Computed values

| Compound | Space group | Theory | G-modulus [GPa] | Young modulus [GPa] |
|---|---|---|---|---|
| Zr5BBi3 | P63/mcm | DFT (r2SCAN) | 63 | 159 |
| Ba$_{2}$ZnSi$_{2}$O$_{7}$ | C2/c | DFT (r2SCAN) | 36 | 95 |
| Hf-Co-Al compound Hf$_{2}$CoAl$_{3}$ | R-3m | DFT (r2SCAN) | 104 | 249 |
| Ba-Pd-Al compound BaPd$_{2}$Al$_{3}$ | Cmcm | r²SCAN+rVV10 | 45 | 115 |
| MgNiGe2O6 | C2/c | r²SCAN+U | 71 | 182 |
| Nb$_{2}$B$_{3}$ (niobium boride) | Cmcm | DFT (r2SCAN) | 222 | 529 |
| La2WN3 | C2/m | DFT (r2SCAN) | 85 | 219 |
| Zr4Cu3 | I4/mmm | DFT (r2SCAN) | 47 | 123 |
| CdP$_{4}$ (cadmium tetraphosphide) | P2$_{1}$/c | DFT (PBEsol) | 30 | 77 |
| Sc$_{7}$Ga$_{2}$Te$_{2}$ (scandium gallium telluride) | Imm2 | DFT (r2SCAN) | 42 | 106 |
| Ba2SnTe3 | C2/c | r²SCAN+rVV10 | 15 | 40 |
| Hf$_{4}$N (hafnium nitride) | C2/m | DFT (r2SCAN) | 91 | 225 |
| Zr-Ta-Os compound ZrTaOs | Imma | DFT (r2SCAN) | 85 | 225 |
| Zr-Ga compound Zr$_{2}$Ga | I4/mcm | DFT (r2SCAN) | 58 | 149 |
| TlBC$_{4}$N$_{4}$ (thallium tetracyanoborate) | I4$_{1}$/a | r²SCAN+rVV10 | 9 | 22 |
| SrPt$_{2}$As$_{2}$ (strontium platinum arsenide) | P2$_{1}$/c | DFT (r2SCAN) | 32 | 87 |